RPBE predicts that B2 Ir3 Lu1 (P6/mmm, hexagonal) (remark: not checked against measurements; the lattice has imaginary phonons at 295 K in one or more functionals) has an AFS (sum of spin-up and spin-down) of 20.0 Å⁻², an average Fermi velocity of 5.96 ×10⁵ m/s and a Fermi-level DOS per atom of 0.322 states/(eV atom).
r2SCAN with spin–orbit coupling gives Cd1 Pd1 (P4/mmm, tetragonal) (remark: not checked against measurements) an AFS (sum of spin-up and spin-down) of 25.7 Å⁻², an average Fermi velocity of 12.3 ×10⁵ m/s and a Fermi-level DOS per atom of 0.233 states/(eV atom).
HSE06 predicts that Ni3Sn-type MoRh3 (remark: not checked against measurements; this method has a lower state, which isn't used) has an AFS (sum of spin-up and spin-down) of 32.3 Å⁻², an average Fermi velocity of 5.09 ×10⁵ m/s and a Fermi-level DOS per atom of 0.676 states/(eV atom).
TASK predicts that C15 Al2Sc (remark: not checked against measurements) has an AFS (sum of spin-up and spin-down) of 21.4 Å⁻², an average Fermi velocity of 5.33 ×10⁵ m/s and a Fermi-level DOS per atom of 0.502 states/(eV atom).
HSE06 gives Ag2 Al1 Li1 (Fm-3m, cubic) (remark: not checked against measurements) an AFS (sum of spin-up and spin-down) of 35.0 Å⁻², an average Fermi velocity of 14.3 ×10⁵ m/s and a Fermi-level DOS per atom of 0.239 states/(eV atom).
r2SCAN predicts that tetragonal tin monophosphide (remark: not checked against measurements) has an AFS (sum of spin-up and spin-down) of 24.2 Å⁻², an average Fermi velocity of 14.1 ×10⁵ m/s and a Fermi-level DOS per atom of 0.245 states/(eV atom).
HSE06 predicts that fluorite-type platinum dialuminide (remark: not checked against measurements) has an AFS (sum of spin-up and spin-down) of 37.6 Å⁻², an average Fermi velocity of 12.5 ×10⁵ m/s and a Fermi-level DOS per atom of 0.338 states/(eV atom).
TASK predicts that In2 Li1 Pd1 (Fm-3m, cubic) (remark: not checked against measurements) has an AFS (sum of spin-up and spin-down) of 26.4 Å⁻², an average Fermi velocity of 12.8 ×10⁵ m/s and a Fermi-level DOS per atom of 0.254 states/(eV atom).
TASK predicts that CrB-type vanadium monoboride (remark: not checked against measurements) has an AFS (sum of spin-up and spin-down) of 22.7 Å⁻², an average Fermi velocity of 4.90 ×10⁵ m/s and a Fermi-level DOS per atom of 0.270 states/(eV atom).
r2SCAN with spin–orbit coupling gives CuS2 (copper disulfide) (Pnnm, orthorhombic) (remark: not checked against measurements) an AFS (sum of spin-up and spin-down) of 25.0 Å⁻², an average Fermi velocity of 6.17 ×10⁵ m/s and a Fermi-level DOS per atom of 0.422 states/(eV atom).
LAK predicts that Al1 Li2 Rh1 (F-43m, cubic) (remark: not checked against measurements) has an AFS (sum of spin-up and spin-down) of 32.2 Å⁻², an average Fermi velocity of 8.90 ×10⁵ m/s and a Fermi-level DOS per atom of 0.303 states/(eV atom).
RPBE gives RhTe (P63/mmc) (remark: not checked against measurements) an AFS (sum of spin-up and spin-down) of 30.7 Å⁻², an average Fermi velocity of 6.64 ×10⁵ m/s and a Fermi-level DOS per atom of 0.638 states/(eV atom).